Computed values

Crystal, Space group, System, Functional, Result
Au3Sn4 intermetallic, R-3m, start: r²SCAN, G0W0@r2SCAN, lifetime of electrons at 2 eV by G0W0 13.6 fs; inelastic mean free path of electrons at 2 eV by G0W0 14.5 nm; lifetime of holes at 2 eV by G0W0 10.0 fs; inelastic mean free path of holes at 2 eV by G0W0 8.0 nm; inelastic mean free path of electrons at 5 eV by G0W0 1.9 nm
yttrium germanide (YGe3), Cmcm, start: r²SCAN, G0W0@r2SCAN, lifetime of electrons at 2 eV by G0W0 14.5 fs; inelastic mean free path of electrons at 2 eV by G0W0 9.6 nm; lifetime of holes at 2 eV by G0W0 9.9 fs; inelastic mean free path of holes at 2 eV by G0W0 5.6 nm; inelastic mean free path of electrons at 5 eV by G0W0 1.4 nm
LuBiSe2, R-3m, -, G0W0@r2SCAN, lifetime of electrons at 2 eV by G0W0 8.3 fs; inelastic mean free path of electrons at 2 eV by G0W0 4.4 nm; inelastic mean free path of electrons at 5 eV by G0W0 2.2 nm; lifetime of holes at 2 eV by G0W0 13.7 fs; inelastic mean free path of holes at 2 eV by G0W0 4.8 nm
TaS3, P21/m, start: r²SCAN, G0W0@r2SCAN, lifetime of electrons at 2 eV by G0W0 4.7 fs; inelastic mean free path of electrons at 2 eV by G0W0 1.5 nm; lifetime of holes at 2 eV by G0W0 12.0 fs; inelastic mean free path of holes at 2 eV by G0W0 4.6 nm; inelastic mean free path of electrons at 5 eV by G0W0 0.8 nm
PbBi3 intermetallic, R-3m, start: r²SCAN, G0W0@r2SCAN, lifetime of electrons at 2 eV by G0W0 7.5 fs; inelastic mean free path of electrons at 2 eV by G0W0 10.3 nm; lifetime of holes at 2 eV by G0W0 10.3 fs; inelastic mean free path of holes at 2 eV by G0W0 8.9 nm; inelastic mean free path of electrons at 5 eV by G0W0 1.7 nm
tetragonal IrTi, -, -, G0W0@r2SCAN, lifetime of electrons at 2 eV by G0W0 2.8 fs; inelastic mean free path of electrons at 2 eV by G0W0 1.0 nm; inelastic mean free path of electrons at 5 eV by G0W0 0.8 nm; lifetime of holes at 2 eV by G0W0 9.9 fs; inelastic mean free path of holes at 2 eV by G0W0 5.8 nm
tin tantalum selenide (SnTa2Se4), R-3m, start: r²SCAN, G0W0@r2SCAN, lifetime of electrons at 2 eV by G0W0 7.8 fs; inelastic mean free path of electrons at 2 eV by G0W0 4.3 nm; lifetime of holes at 2 eV by G0W0 5.1 fs; inelastic mean free path of holes at 2 eV by G0W0 2.0 nm; inelastic mean free path of electrons at 5 eV by G0W0 0.8 nm
sodium yttrium sulfide (NaY2S3), P63/mmc, start: r²SCAN, G0W0@r2SCAN, lifetime of electrons at 2 eV by G0W0 2.1 fs; inelastic mean free path of electrons at 2 eV by G0W0 1.0 nm; inelastic mean free path of electrons at 5 eV by G0W0 0.5 nm
ε-Cu15Si4, -, -, G0W0@r2SCAN, lifetime of electrons at 2 eV by G0W0 18.8 fs; inelastic mean free path of electrons at 2 eV by G0W0 8.3 nm; inelastic mean free path of electrons at 5 eV by G0W0 1.9 nm; lifetime of holes at 2 eV by G0W0 20.7 fs; inelastic mean free path of holes at 2 eV by G0W0 2.9 nm
PdAu3H, P4/nmm, start: r²SCAN, G0W0@r2SCAN, lifetime of electrons at 2 eV by G0W0 13.4 fs; inelastic mean free path of electrons at 2 eV by G0W0 16.3 nm; lifetime of holes at 2 eV by G0W0 19.0 fs; inelastic mean free path of holes at 2 eV by G0W0 4.5 nm; inelastic mean free path of electrons at 5 eV by G0W0 3.4 nm
rhenium silicide (ReSi2), I4/mmm, -, G0W0@r2SCAN, lifetime of electrons at 2 eV by G0W0 6.6 fs; inelastic mean free path of electrons at 2 eV by G0W0 4.3 nm; inelastic mean free path of electrons at 5 eV by G0W0 2.3 nm; lifetime of holes at 2 eV by G0W0 14.5 fs; inelastic mean free path of holes at 2 eV by G0W0 7.5 nm
actinium tantalum oxide (AcTa2O6), P4/mmm, start: r²SCAN, G0W0@r2SCAN, lifetime of electrons at 2 eV by G0W0 1.1 fs; inelastic mean free path of electrons at 2 eV by G0W0 0.4 nm; inelastic mean free path of electrons at 5 eV by G0W0 0.6 nm
titanium indium nitride (Ti3InN), Pm-3m, start: r²SCAN, G0W0@r2SCAN, lifetime of electrons at 2 eV by G0W0 2.2 fs; inelastic mean free path of electrons at 2 eV by G0W0 0.4 nm; lifetime of holes at 2 eV by G0W0 5.0 fs; inelastic mean free path of holes at 2 eV by G0W0 0.9 nm; inelastic mean free path of electrons at 5 eV by G0W0 0.4 nm
TiCu3, Pmmn, start: r²SCAN, G0W0@r2SCAN, lifetime of electrons at 2 eV by G0W0 2.8 fs; inelastic mean free path of electrons at 2 eV by G0W0 0.8 nm; lifetime of holes at 2 eV by G0W0 9.5 fs; inelastic mean free path of holes at 2 eV by G0W0 2.0 nm; inelastic mean free path of electrons at 5 eV by G0W0 0.7 nm
TaAu2 intermetallic, Cmcm, start: r²SCAN, G0W0@r2SCAN, lifetime of electrons at 2 eV by G0W0 3.9 fs; inelastic mean free path of electrons at 2 eV by G0W0 1.7 nm; lifetime of holes at 2 eV by G0W0 5.8 fs; inelastic mean free path of holes at 2 eV by G0W0 2.5 nm; inelastic mean free path of electrons at 5 eV by G0W0 0.7 nm
CN3Sc4, Pm-3m, -, G0W0@r2SCAN, lifetime of electrons at 2 eV by G0W0 9.6 fs; inelastic mean free path of electrons at 2 eV by G0W0 7.0 nm; inelastic mean free path of electrons at 5 eV by G0W0 1.7 nm; lifetime of holes at 2 eV by G0W0 3.6 fs; inelastic mean free path of holes at 2 eV by G0W0 0.8 nm
Sc3SeS3, I4132, start: r²SCAN, G0W0@r2SCAN, lifetime of electrons at 2 eV by G0W0 1.3 fs; inelastic mean free path of electrons at 2 eV by G0W0 0.1 nm; inelastic mean free path of electrons at 5 eV by G0W0 0.9 nm
IrGa2, Fm-3m, -, G0W0@r2SCAN, lifetime of electrons at 2 eV by G0W0 6.6 fs; inelastic mean free path of electrons at 2 eV by G0W0 7.3 nm; inelastic mean free path of electrons at 5 eV by G0W0 2.1 nm; lifetime of holes at 2 eV by G0W0 9.1 fs; inelastic mean free path of holes at 2 eV by G0W0 3.2 nm
tin phosphide (SnP), Cmcm, -, G0W0@r2SCAN, lifetime of electrons at 2 eV by G0W0 12.2 fs; inelastic mean free path of electrons at 2 eV by G0W0 9.4 nm; inelastic mean free path of electrons at 5 eV by G0W0 2.3 nm; lifetime of holes at 2 eV by G0W0 7.3 fs; inelastic mean free path of holes at 2 eV by G0W0 5.9 nm
potassium molybdenum sulfide (KMoS), P63/m, start: r²SCAN, G0W0@r2SCAN, lifetime of electrons at 2 eV by G0W0 2.2 fs; inelastic mean free path of electrons at 2 eV by G0W0 0.5 nm; lifetime of holes at 2 eV by G0W0 5.2 fs; inelastic mean free path of holes at 2 eV by G0W0 0.9 nm; inelastic mean free path of electrons at 5 eV by G0W0 0.2 nm
Sr2IrAl intermetallic, R3m, -, G0W0@r2SCAN, lifetime of electrons at 2 eV by G0W0 2.8 fs; inelastic mean free path of electrons at 2 eV by G0W0 1.1 nm; inelastic mean free path of electrons at 5 eV by G0W0 0.3 nm; lifetime of holes at 2 eV by G0W0 8.3 fs; inelastic mean free path of holes at 2 eV by G0W0 1.3 nm
tantalum vanadium carbide (TaV5C3), C2/m, -, G0W0@r2SCAN, lifetime of electrons at 2 eV by G0W0 3.5 fs; inelastic mean free path of electrons at 2 eV by G0W0 0.5 nm; inelastic mean free path of electrons at 5 eV by G0W0 0.2 nm; lifetime of holes at 2 eV by G0W0 5.4 fs; inelastic mean free path of holes at 2 eV by G0W0 0.8 nm
ZnIn intermetallic, R-3m, -, G0W0@r2SCAN, lifetime of electrons at 2 eV by G0W0 13.4 fs; inelastic mean free path of electrons at 2 eV by G0W0 20.5 nm; inelastic mean free path of electrons at 5 eV by G0W0 4.8 nm; lifetime of holes at 2 eV by G0W0 13.9 fs; inelastic mean free path of holes at 2 eV by G0W0 20.1 nm
SbPo2Te2, R-3m, start: r²SCAN, G0W0@r2SCAN, lifetime of electrons at 2 eV by G0W0 6.3 fs; inelastic mean free path of electrons at 2 eV by G0W0 5.5 nm; lifetime of holes at 2 eV by G0W0 7.2 fs; inelastic mean free path of holes at 2 eV by G0W0 8.5 nm; inelastic mean free path of electrons at 5 eV by G0W0 4.0 nm